crystal; symmetry; case; method; result
triclinic ordered InAl0.5Ga0.5Se3; P1, #1; under 4 GPa; GGA-PBEsol; frequency of the lowest Γ-point optical mode (negative values denote imaginary frequencies) 44.89 cm⁻¹
Na2Cd2F4BrCl; I4mm; -; r2SCAN+D4; "frequency of the lowest Γ-point optical mode (negative values denote imaginary frequencies) 43.60 cm⁻¹; average electronic part of the relative permittivity 2.481; static refractive index n(0) averaged over directions 1.575; birefringence Δn (n_e − n_o) 0.105"
tetragonal In3NaP2S2; P-4m2, #115; -; HSE; frequency of the lowest Γ-point optical mode (negative values denote imaginary frequencies) 50.90 cm⁻¹
trigonal Al3Cu2; P-3m1, #164; +2.4% [11-20]/[0001] shear strain; GGA-PBEsol; frequency of the lowest Γ-point optical mode (negative values denote imaginary frequencies) 126.1 cm⁻¹